Formula; Symmetry; System; Theory; Remark; Result
TiWO₅; Pmc2₁, orthorhombic; -; LAK; doubtful; m_h* (harmonic average over directions) 3.930 m₀
cubic perovskite BaTiO₃; -; +1% uniaxial strain along [110]; r²SCAN; -; m_h* (harmonic average over directions) 1.127 m₀
Li₂CdSiTe₄; I4̄, tetragonal; +2.25% shear strain between [100] and [001]; r²SCAN; -; "m_h* (harmonic average over directions) 0.452 m₀; elastic strain energy 0.851 meV per atom; τ 0.389 GPa"
Ba3MgNb2O9; P-3m1; at 10 GPa; GLLB-SC; -; m_h* (harmonic average over directions) 1.441 m₀
CuAlMo₂O₈; P2, monoclinic; -; r²SCAN; -; m_h* (harmonic average over directions) 1.580 m₀
LuBiAl2O6; P4/mmm; -; LDA; doubtful; m_h* (harmonic average over directions) 1.021 m₀
Ge₂SSe; Pmn2₁, orthorhombic; -; rev-vdW-DF2; -; "m_h* (harmonic average over directions) 0.312 m₀; Voigt–Reuss–Hill shear modulus 20.07 GPa; E_Hill 48.92 GPa; Poisson's ratio (Voigt–Reuss–Hill average) 0.218"
Zr5S9Se; P3m1; -; PBE+D3(BJ); -; m_h* (harmonic average over directions) 0.308 m₀
AlInGa₂O₆; R3, rhombohedral; -; PBEsol; doubtful; m_h* (harmonic average over directions) 1.596 m₀
KInTe2; I4/mcm; +1.5% biaxial strain in the (110) plane; GLLB-SC; -; m_h* (harmonic average over directions) 0.737 m₀
Ruddlesden-Popper Sr2ZrO4; I4/mmm; +2.4% biaxial strain in the (001) plane; r²SCAN; -; "m_h* (harmonic average over directions) 1.559 m₀; elastic strain energy 13.13 meV per atom; mean in-plane normal stress in the tension-positive convention 5.572 GPa"
chalcopyrite MgSiP₂; -; -0.8% uniaxial strain along [001]; PBEsol; -; "m_h* (harmonic average over directions) 0.338 m₀; elastic strain energy 0.128 meV per atom; uniaxial tensile stress (negative in compression) -0.235 GPa"
LiBeBi; P4/nmm, tetragonal; -; WC; -; m_h* (harmonic average over directions) 0.145 m₀
SiS₂; C2, monoclinic; -; PBEsol; -; m_h* (harmonic average over directions) 1.480 m₀
GaBiO3; R-3c; -; PBE; -; m_h* (harmonic average over directions) 0.987 m₀
AuBr; P42/ncm; +2.4% biaxial strain in the (001) plane; PBE; -; m_h* (harmonic average over directions) 0.659 m₀